Ta at the Σ9 (221)[1-10] symmetric tilt grain boundary in fcc Cu, 1.3 solute atoms per nm²
functional: DFT-PBEsol
remark: the same calculation in r2SCAN missed its lab check
segregation energy from its most stable site in bulk Cu (negative if bound) (most stable site): -0.32 eV